Simulation summary

Zr3NiRhAuZn3 in P-6, No. 174 by r²SCAN → bulk modulus 143 GPa
Cu2Mo3Se4 in P-1, No. 2 by r²SCAN → absorption of a small sphere in water (400 to 700 nm) 6.4 μm²/μm³, absorption of a small sphere in water (700 to 1350 nm) 2.0 μm²/μm³
CaMo2O5(SeO3)2 in P-1 by r²SCAN+rVV10 → elastic constant (C11) 148 GPa, elastic constant (C12) 21.3 GPa, elastic constant (C13) 48.8 GPa, elastic constant (C22) 45.5 GPa, elastic constant (C23) 24.9 GPa, elastic constant (C33) 89.5 GPa
YCuSnS3 in Ama2, No. 40 by r²SCAN → calculated band gap 1.55 eV
Ba3Bi2RuO9 in P-1 by r²SCAN → electrons per atom (filled shells, Ba 5p) 5.9, band centre from the valence band top (filled shells, Ba 5p) -11.81 eV, electrons per atom (filled shells, Bi 6s) 1.5, band centre from the valence band top (filled shells, Bi 6s) -8.58 eV, electrons per atom (filled shells, Bi 6p) 1.2, band centre from the valence band top (filled shells, Bi 6p) -4.83 eV
CaHf(AsO4)2 in C2/m, No. 12 by r²SCAN → elastic constant (C11) 79.2 GPa, elastic constant (C12) 51.8 GPa, elastic constant (C13) 29.2 GPa, elastic constant (C22) 207 GPa, elastic constant (C23) 50.8 GPa, elastic constant (C33) 101 GPa
SrPtAl2Ge in I4mm, No. 107 by r²SCAN → field gradient Vzz (Sr) 3.81 ×10²¹ V/m², field gradient's asymmetry (Sr) 0.00, quadrupole coupling size (Sr) 28.1 MHz, highest NQR line (Sr) 4.69 MHz, field gradient Vzz (Al) 2.49 ×10²¹ V/m², field gradient's asymmetry (Al) 0.30
VFeAl in I4mm, No. 107 by r²SCAN (remark: metallic, and in good metals electrons carry most of the heat) → bulk over shear modulus 1.38, longitudinal sound speed 6.52 km/s, transverse sound speed 3.96 km/s, mean sound speed 4.37 km/s, Debye temperature 556 K, minimum lattice thermal conductivity 1.5 W/(m K)